Simulation summary

RaGa2Po4 (I422) was studied in r2SCAN+rVV10, where its computed smallest valence-to-conduction band separation at the same k-point equals 0.74 eV and its computed band gap in the presence of spin-orbit coupling equals 0.00 eV.
TlSrSeI (R3m) was studied in DFT-HSE06, where its computed smallest valence-to-conduction band separation at the same k-point equals 3.11 eV, its computed band gap in the presence of spin-orbit coupling equals 2.88 eV and its computed min. direct gap (incl. SOC) equals 2.88 eV.
Within DFT-HSE06, Na2BaNpCl8 (P2/m) is found to have a computed smallest valence-to-conduction band separation at the same k-point of 2.61 eV.
Ca4Ti4O11 (Pm) was studied in DFT-HSE06, where its computed smallest valence-to-conduction band separation at the same k-point equals 0.91 eV.
Within DFT-r2SCAN, K3CuSn4 (Pmmn) is found to have a computed smallest valence-to-conduction band separation at the same k-point of 0.79 eV and a computed band gap in the presence of spin-orbit coupling of 0.64 eV.
K2ThBr8 (C2/m) was studied in r2SCAN+rVV10, where its computed smallest valence-to-conduction band separation at the same k-point equals 2.39 eV and its computed band gap in the presence of spin-orbit coupling equals 2.29 eV.
Ba3Sc2O5Te (P4/mmm) was studied in DFT-HSE06, where its computed smallest valence-to-conduction band separation at the same k-point equals 2.73 eV, its computed band gap in the presence of spin-orbit coupling equals 2.43 eV and its computed min. direct gap (incl. SOC) equals 2.43 eV.
Within DFT-HSE06, K2Cd2(SO4)3 (P212121) is found to have a computed smallest valence-to-conduction band separation at the same k-point of 5.90 eV and a computed band gap in the presence of spin-orbit coupling of 5.90 eV.
Within DFT-HSE06, NaFeN (P21/c) is found to have a computed smallest valence-to-conduction band separation at the same k-point of 2.48 eV.
Within DFT-HSE06, La8MgHf4O20 (Pm) is found to have a computed smallest valence-to-conduction band separation at the same k-point of 1.51 eV, a computed band gap in the presence of spin-orbit coupling of 1.50 eV and a computed min. direct gap (incl. SOC) of 1.50 eV.
Within DFT-HSE06, Rb4ZnSi2O7 (P-1) is found to have a computed smallest valence-to-conduction band separation at the same k-point of 4.39 eV and a computed band gap in the presence of spin-orbit coupling of 4.25 eV.
CdPb2O2At2 (C2/m) was studied in DFT-HSE06, where its computed smallest valence-to-conduction band separation at the same k-point equals 2.73 eV, its computed band gap in the presence of spin-orbit coupling equals 1.79 eV and its computed min. direct gap (incl. SOC) equals 1.86 eV.